Calculated properties

compound	case	theory	remark	¹⁷O NMR quadrupolar coupling parameter C_Q [MHz]	quadrupolar asymmetry parameter ηQ
InGaZnO4 (amorphous, low density, 5.53 g/cm³)	O atom (bonded to 1 In, 1 Ga and 1 Zn at 1.82 to 2.10 Å), undefected host, quenched structure no. 6	DFT (r2SCAN)	such values missed their lab check; a learned potential made the glass	5.26	0.80